Q: What does r2SCAN meta-GGA give for SrCuF4 (I4/mcm)?
A: The energy of formation is -3.06 eV per atom.

Task: estimate the r²SCAN+rVV10 result for IrSF (Pmn2_1).
Answer: energy of formation -0.90 eV per atom

Q: What does r2SCAN meta-GGA give for ScCa2AsS2 (I4/mmm)?
A: The energy of formation is -2.10 eV per atom.

Q: What does HSE06 hybrid DFT give for CuPrO3 (R-3c)?
A: The energy of formation is -1.94 eV per atom.

Q: What does r2SCAN meta-GGA give for Sn3Ba3N4 (C2) (non-spin-polarized)?
A: The energy of formation is -0.48 eV per atom.

Task: estimate the r²SCAN+U+rVV10 result for LiCu2AsO4 (I-42m).
Answer: energy of formation -1.30 eV per atom

Q: What does r²SCAN+U give for CeBaCl5 (C2/c)?
A: The energy of formation is -2.81 eV per atom.

Task: estimate the r²SCAN+U result for ScCoCuF7 (P1).
Answer: energy of formation -2.95 eV per atom

Task: estimate the r2SCAN meta-GGA result for ordered Ba0.5Sr0.5Ge2 (P-3m1).
Answer: energy of formation -0.59 eV per atom

Task: estimate the r²SCAN+U+rVV10 result for Pb2TiO3 (P4/mmm).
Answer: energy of formation -1.92 eV per atom

Task: estimate the r²SCAN+U+rVV10 result for MnPbO3 (R-3c).
Answer: energy of formation -1.59 eV per atom

Q: What does r2SCAN meta-GGA give for La2SiO4 (Pm)?
A: The energy of formation is -3.28 eV per atom.

Q: What does r²SCAN+U+rVV10 give for Tl3MnO6 (Ibca)?
A: The energy of formation is -1.12 eV per atom.

Q: What does r²SCAN+rVV10 give for MnHoPS (P3m1)?
A: The energy of formation is -1.50 eV per atom.

Q: What does r²SCAN+U+rVV10 give for H3OFeAs2F13 (Pnma)?
A: The energy of formation is -2.12 eV per atom.

Task: estimate the r²SCAN+U result for Ni2WO5 (P-1).
Answer: energy of formation -1.66 eV per atom

Q: What does r2SCAN meta-GGA give for Si3B4 (Pm)?
A: The energy of formation is 0.10 eV per atom.

Task: estimate the r2SCAN meta-GGA result for Ga3La5Ba (Pnma).
Answer: energy of formation -0.46 eV per atom

Task: estimate the SCAN result for GaLaCaP (Cmcm).
Answer: energy of formation -1.13 eV per atom

Q: What does r²SCAN+rVV10 give for BiAl5P4 (I-4)?
A: The energy of formation is -0.53 eV per atom.

Task: estimate the r2SCAN meta-GGA result for Zr3CoS6 (Pc).
Answer: energy of formation -1.58 eV per atom

Q: What does r²SCAN+rVV10 give for SnMgTl2Te4 (C2/c)?
A: The energy of formation is -0.43 eV per atom.

Task: estimate the r2SCAN meta-GGA result for Fe3MnB2 (Amm2).
Answer: energy of formation -0.25 eV per atom

Task: estimate the r2SCAN meta-GGA result for SrTaO3(SO4) (R-3m).
Answer: energy of formation -2.25 eV per atom